Calculated properties

compound & symmetry & case & method & result \\
\hline
Ni1 O1 Sr3 & No. 221 & - & PET-OMat-S (machine-learned potential) & G_Hill 7.86 GPa; polycrystalline Young's modulus (Hill) 21.91 GPa; C11 35.43 GPa; C12 33.85 GPa; C44 22.56 GPa; Hill-averaged Poisson ratio 0.394 \\
D019 Ti3In & P63/mmc & -0.5% biaxial strain in the (0001) plane & GGA-PBEsol & volume per atom 17.3 Å³/atom \\
Hg2 Mg2 Te5 Zn1 & No. 119 & - & mTASK & calculated band gap 1.48 eV \\
TaNbC2 & C2/m & C2/m order & r²SCAN & volume per atom 11.2 Å³/atom \\